Ta₃AlC₂ MAX phase, nitrogen replacing carbon, 1 out of 16
functional: MACE-MPA-0 (machine-learned potential)
substitution energy: -0.4 eV

AlTlS₂ in P6₃/mmc, hexagonal, manganese replacing aluminum, 1 out of 8
functional: PBEsol
substitution energy: 1.6 eV

Bi₂FeAlO₆ in R3, rhombohedral, germanium replacing aluminum, 1 out of 4
functional: WC
remark: doubtful: it includes the strain energy of another functional's geometry
substitution energy: 3.6 eV

In₂GaSb₃ in P3m1, trigonal, tin replacing indium (site 2 of 2), 1 out of 8
functional: PBEsol
substitution energy: 0.6 eV

aluminium monoselenide in P6̄m2, hexagonal, sulfur replacing selenium (site 2 of 2), 1 out of 16
functional: MACE-MPA-0+D3(BJ) (machine-learned potential)
substitution energy: -0.4 eV

SnSi₅ in P3m1, trigonal, magnesium replacing silicon (site 2 of 5), 1 out of 20
functional: MACE-MPA-0 (machine-learned potential)
substitution energy: 0.9 eV

delafossite silver indium oxide, lead replacing indium, 1 out of 7
functional: PET-OMAD-S (machine-learned potential)
substitution energy: 2.1 eV

TaMo₃N₄ in P6̄m2, hexagonal, niobium replacing tantalum, 1 out of 4
functional: PET-MAD-S 1.6 (machine-learned potential)
substitution energy: -0.1 eV